Crystal & Symmetry & Case & Functional & Remark & Result & lab value \\
\hline
MgCdZn2Si2O8 & C2/m & - & MACE-MPA-0 (machine-learned potential) & - & E_form -2.19 eV atom⁻¹ & - \\
molybdenum trioxide (MoO3) & P4/nmm & - & PBE & - & E_form -1.96 eV atom⁻¹ & MoO3 (Pnma): formation enthalpy -1.95 eV/atom \\
Ba2ZnGe2O7 & P-421m & neutral O vacancy (V_O) (next to 1 Ge), 24-atom simulation cell & PBEsol & - & computed maximum gap around the Fermi energy 2.763 eV; computed HOMO-LUMO energy gap ΔE_HL 2.763 eV & - \\
Ga2Al3P4As(010) & Cm & slab thickness = 5.8 Å & HSE06@PBE & - & ionization energy 5.94 eV & - \\
MnPdTe2 (manganese palladium telluride) & P-3m1 & (10-10) slab, slab thickness = 14.3 Å & CHGNet 0.3.0 (machine-learned potential) & - & surface energy σ 0.13 J/m^2 & - \\
GaAlN2 (gallium aluminum nitride) & P3m1 & (11-20) slab, slab thickness = 7.9 Å & PBEsol & - & ionization energy 5.76 eV & - \\
In4Al2As3Sb3 & P1 & neutral Sb vacancy (V_Sb) (next to 4 In), 24-atom cell, μ_i = μ_i(pure element) & PBEsol+D3(BJ) & doubtful: it includes the strain energy of another functional's geometry & E_f 2.16 eV & - \\
Au2PbP2 (gold lead phosphide) & Cmcm & Mg dopant on an Au site (Mg_Au) (2-fold site), 1 out of 12 & r2SCAN & - & lattice parameter a 3.265 Å; length of lattice vector b 11.58 Å; c-axis length 11.24 Å; mean distance between the dopant and its 2 nearest neighbours 2.527 Å; volumetric strain based on volume per atom 0.603 % & - \\
W2MoSi6 (tungsten molybdenum silicide) & C2/m & - & PBE & - & lattice parameter a 12.05 Å; length of lattice vector b 4.563 Å; c-axis length 4.547 Å; theoretical density 8.548 g/cm³; average distance from each atom to its closest neighbor 2.606 Å; conventional-cell β 100.7 degrees & - \\
tantalum disulfide (TaS2) & R-3m & - & r2SCAN & - & mean density of states in a window of roughly ±0.2 eV centred on E_F 0.461 states/eV per atom; Fermi velocity averaged over the Fermi surface 5.603 10⁵ m/s & - \\
silver bismuth tetraiodide (AgBiI4) & Imma & - & PBE & - & average volume per atom 42.4 A^3/atom & - \\
HfWN2 (hafnium tungsten nitride) & P-3m1 & (10-10) slab, slab thickness = 10.1 Å & PBE & doubtful: it includes the strain energy of another functional's geometry & surface energy σ 0.12 J/m^2 & - \\